## ordered Mg0.6Zn0.4(100) (Immm), 8.8 Å thick film
DFT (LDA) results
work function: 4.19 eV

## Ni3B (I-42m)
HISS results
average DOS within approximately ±0.4 eV of the Fermi level: 0.400 states/eV per atom

## CuNb2O6, (100)-oriented film, approximately 11 Å thick, indexed in the unit cell of the ordered structure
DFT (r2SCAN) results
remark: not the ground state
E_vac − E_VBM: 6.25 eV

## Co8Si(110) (I4/mmm), 20.8 Å thick film
AM05 results
average DOS within approximately ±0.2 eV of the Fermi level: 1.231 states/eV per atom
spin polarization near the Fermi level: -62.48 %
maximum local spin moment: 1.642 μB